Simulation summary

We ran HSE12s on WGaS4 (space group C2/m) and found that its calculated band gap Eg is 0.49 eV.